1. Ti2NbSb in Ama2, -2.25% biaxial strain in the (001) plane, other dimensions held: GGA-PBEsol electronic DOS in a window of about ±0.2 eV centered on the Fermi energy 1.281 states/eV per atom, E_strained − E_unstrained 19.76 meV atom⁻¹, avg. in-plane stress (+ = tension) -8.118 GPa
2. CoAl₂TeO₈ in Cmmm: r²SCAN ΔE_f -2.07 eV per atom